DFT results

At the r2SCAN+rVV10//rev-vdW-DF2 level, the reaction CH3C(CH2)CH2* → tmm* + H* on Al-terminated Ni2Al3(10-11) (tmm: trimethylenemethane) (remark: not checked against measurements) shows a reaction energy (each species adsorbed separately) of -0.67 eV. At the r2SCAN level, a Si vacancy near the interface of Si2N2O on Si(001) (3.5 Å into the Si from interface 1, at a site bonded to 4 Si, Fermi level at the VBM of Si, against Si) (remark: one site in one model; not checked against measurements) shows a formation energy (charge -2) of 5.43 eV and a formation energy (charge -3) of 6.57 eV. According to ωB97X-D3(BJ), the product adduct in the gas-phase ligand-exchange reaction of MoF6 with In(CH3)3 to give Mo(CH3)F5 and In(CH3)2F (singlet) has an entropy at 298 K and 1 bar relative to the separated reactants of -174.9 J/(mol K), a F-In distance (additional bond between the two reactants) of 2.21 Å, a F-In Mayer bond order (additional bond between the two reactants) of 0.21 and a total Hirshfeld charge on the first reactant's atoms of -0.36 e. According to transition-state theory with Eckart tunneling on r2SCAN-D4//ωB97X-D3(BJ), the gas-phase reaction WCl4F + HF → WCl3F2 + HCl (remark: the same calculation in ωB97M-V missed its lab check on rates; strong spin-orbit coupling is left out) has a log10 of the rate constant in cm³ molecule⁻¹ s⁻¹ (100 °C, high-pressure limit) of -11.5, a log10 of the rate constant in cm³ molecule⁻¹ s⁻¹ (200 °C, high-pressure limit) of -11.8, a log10 of the rate constant in cm³ molecule⁻¹ s⁻¹ (300 °C, high-pressure limit) of -12.0 and a log10 of the rate constant in cm³ molecule⁻¹ s⁻¹ (400 °C, high-pressure limit) of -12.1. At the PW6B95-D3(BJ)//ωB97X-D3(BJ) level, the reactant complex of the gas-phase ligand exchange MoH2(EtCp)2 + Zn(C2H5)2 → MoH(C2H5)(EtCp)2 + ZnH(C2H5) (singlet) (remark: not checked against measurements) shows an enthalpy at 298 K relative to the separated reactants of -55.7 kJ/mol. At the rev-vdW-DF2 level, TDMASn on bare Ti(0001) (coverage 0.84 per nm², reacted: split into SnC2H6N (on Ti), C2H5N (on Ti), 3 × H (on Ti), C2H6N (on Ti) and C2H4N (on Ti), 3 Sn-N and 3 C-H bonds opened) (remark: the same calculation in r2SCAN+rVV10 missed its lab check; the program warned about an electronic state; may include a change of the slab's magnetic state) shows a reactive adsorption energy from the gas (negative if exothermic) of -11.58 eV. According to r2SCAN, an O atom (bonded to 2 In and 2 Zn; 3.24 Å from the defect) at an O vacancy holding one H (charge -1; as H on metal; the missing O was bonded to 3 In; nearest metals In at 1.8 Å, In at 2.0 Å, In at 3.0 Å, In at 3.5 Å and Zn at 3.5 Å) in amorphous In-Zn oxide (In:Zn = 2:1) (remark: not checked against measurements; a learned potential made the glass; it may ionize in a larger cell; metals trap two of the electrons, and in HSE06 such forms are almost never as stable as charge +1; includes a lasting rearrangement of the glass; without the cell's charged background, about 0.2 eV higher per unit of positive charge; with the core hole its sign may differ) has an initial-state O 1s binding-energy shift (relative to its element's mean in the defect-free film) of -0.11 eV and an initial-state O 1s binding-energy shift (relative to the same atom without the defect) of 0.02 eV. According to r2SCAN, an O atom (bonded to 2 In and 2 Zn; 3.84 Å from the defect) (the higher in coupling of 2 such) at an O vacancy holding two H (charge +2; as one H on metal and a hydroxyl; the missing O was bonded to 3 In; nearest metals In at 1.9 Å, In at 2.3 Å, In at 2.7 Å, Zn at 3.3 Å and Zn at 3.4 Å) in amorphous In-Zn oxide (In:Zn = 1:1) (remark: such values missed their lab check; a learned potential made the glass; includes a lasting rearrangement of the glass) has a quadrupole coupling C_Q of ¹⁷O of 2.93 MHz and a field-gradient asymmetry η of 0.60. According to r2SCAN, an additional atom of zirconium in tantalum nitride Ta5N6 (P63/mcm) (having taken the site of one Ta, which it pushed off) has a Bader charge of Zr of 2.25 e, a magnetic moment of Zr of 0 μB, a relaxation volume of 11.5 Å³ and a shortest Zr-N distance of 2.12 Å. According to PBEsol, Zn-doped layered hexagonal BeO (25% of cation sites, layers held flat) (stress-free, one quasi-random Be36Zn12O48 cell) (remark: not checked against measurements) has an energy relative to the wurtzite phase of 262.0 meV per formula unit. At the harmonic transition-state theory on rev-vdW-DF2 level, the reaction SiH2OC(CF3)(CHC(CF3)(O))* → SiHOC(CF3)(CHC(CF3)(O))* + H* on Rh(100) (remark: this method missed its lab check on barriers; the saddle is mainly another motion than the bond's breaking; further bonds break past the saddle) shows a log10 of the forward rate constant in s⁻¹ (200 °C) of 12.5, a log10 of the forward rate constant in s⁻¹ (300 °C) of 12.5, a log10 of the forward rate constant in s⁻¹ (400 °C) of 12.5 and a log10 of the backward rate constant in s⁻¹ (300 °C, per site at unit coverages) of 3.5. At the rev-vdW-DF2 on r2SCAN+rVV10 geometries level, Ta single atom + V_S(top) in free-standing 1T-SnS2 monolayer (remark: the same calculation in r2SCAN+rVV10 missed its lab check; may not be converged; at its deepest site the atom has taken the place of one Sn, which it pushed off) shows a binding energy (at its deepest site, against the free atom, positive if bound) of 9.49 eV and an energy relative to an adatom on the pristine sheet (at its deepest site) of -2.07 eV.